RPBE gives a (110)-oriented L10 NiFe surface (P4/mmm, #123) (t_film = 5.3 Å) (remark: doubtful: it includes the strain energy of another functional's geometry) a surface energy of 2.4 J/m². AM05 gives a (11-20)-oriented Al2O3 surface (R3m, #160) (t_film = 9.0 Å) (remark: doubtful: it includes the strain energy of another functional's geometry) a surface energy of 1.8 J/m². Experimentally, Al2O3 (phase not stated) has a mean surface energy of 0.905 J/m² (polycrystal). DFT-PBE gives a (001)-oriented surface of clausthalite (PbSe) (t_film = 12.3 Å) (remark: doubtful: it includes the strain energy of another functional's geometry) a surface energy of 0.2 J/m². DFT (LDA) predicts that a (110)-oriented body-centered cubic W surface (t_film = 8.9 Å) (remark: doubtful: it includes the strain energy of another functional's geometry) has a surface energy of 3.7 J/m². When W (bcc, Im-3m) is measured, the mean surface energy is 2.8 J/m². PET-OMat-S (machine-learned potential) predicts that the (010) surface of YCoC2 (Amm2) (6.8 Å film) has a surface energy of 2.3 J/m². DFT-PBE predicts that a (11-20)-oriented CoNi2Si6 surface (P-3m1, #164) (t_film = 7.6 Å) (remark: doubtful: it includes the strain energy of another functional's geometry) has a surface energy of 1.4 J/m². DFT-r2SCAN gives a (110)-oriented fcc Pt surface (t_film = 7.0 Å) (remark: doubtful: it includes the strain energy of another functional's geometry) a surface energy of 2.0 J/m². As measured, Pt (Fm-3m) has a mean surface energy of 2.28 J/m² (at the melting point). rigid-ion Morse (force field) predicts that a (100)-oriented ordered Sn0.5Si0.5O2 surface (P-421m, #113) (t_film = 9.1 Å) has a surface energy of 1.5 J/m². SevenNet-l3i5 (machine-learned potential) predicts that a (11-20)-oriented ordered Cd0.5Zn0.5Se0.5Te0.5 surface (P3m1, #156) (t_film = 4.3 Å) has a surface energy of 0.1 J/m². rigid-ion Morse (force field) predicts that a (001)-oriented scheelite-type ZrSiO4 surface (t_film = 10.6 Å) has a surface energy of 1.7 J/m². DFT-r2SCAN predicts that a (11-20)-oriented CaZn2AsSb surface (P3m1, #156) (t_film = 4.3 Å) (remark: doubtful: it includes the strain energy of another functional's geometry) has a surface energy of 0.5 J/m². PET-MAD-S 1.6 (machine-learned potential) gives a (11-20)-oriented ordered In0.5Al0.5N surface (P3m1, #156) (t_film = 8.3 Å) a surface energy of 1.5 J/m². DFT-PBE gives a (100)-oriented TaWMo surface (Fmm2, #42) (t_film = 4.8 Å) (remark: doubtful: it includes the strain energy of another functional's geometry) a surface energy of 3.5 J/m². PET-OMat-S (machine-learned potential) gives the (11-20) surface of GaAlSb2 (R3m) (6.5 Å film) a surface energy of 0.5 J/m². PET-MAD-S 1.6 (machine-learned potential) gives a (001)-oriented FeB-type TiSi surface (Pnma, #62) (t_film = 10.0 Å) a surface energy of 2.5 J/m². DFT-PBEsol predicts that a (101)-oriented t-ZrO2 surface (t_film = 5.9 Å) has a surface energy of 1.1 J/m². Experiment gives ZrO2 (tetragonal, P42/nmc) a mean surface energy of 0.9 J/m² (nanostructure, surface enthalpy, nanocrystalline samples, area from XRD crystallite size, oxide melt solution calorimetry). PET-OMAD-S (machine-learned potential) predicts that the (010) surface of Ga3As2Sb (Imm2) (12.3 Å film) has a surface energy of 0.6 J/m². SevenNet-l3i5 (machine-learned potential) predicts that a (100)-oriented FeTeS surface (Pmn21, #31) (t_film = 5.4 Å) has a surface energy of 0.6 J/m². DFT-PBEsol gives a (111)-oriented surface of cuprite (Cu2O) (t_film = 4.9 Å) a surface energy of 0.9 J/m². SevenNet-0 (machine-learned potential) gives a (100)-oriented surface of TiO2(B) (C2/m, #12) (t_film = 17.3 Å) a surface energy of 0.7 J/m². In experiments on TiO2 (rutile, P42/mnm), the mean surface energy is 2.2 J/m² (calorimetry). DFT-PBEsol predicts that a (110)-oriented MoC surface (F-43m, #216) (t_film = 9.9 Å) has a surface energy of 2.0 J/m². DFT-PBEsol gives the (100) surface of In2Al5 (C2/m) (13.4 Å film) (remark: doubtful: it includes the strain energy of another functional's geometry) a surface energy of 0.9 J/m². MACE-MPA-0 (machine-learned potential) predicts that a (001)-oriented Mg4Ni3 surface (C2/m, #12) (t_film = 5.3 Å) has a surface energy of 1.1 J/m². DFT-PBEsol predicts that the (100) surface of VReSi4 (C2/m) (15.4 Å film) (remark: doubtful: it includes the strain energy of another functional's geometry) has a surface energy of 2.7 J/m².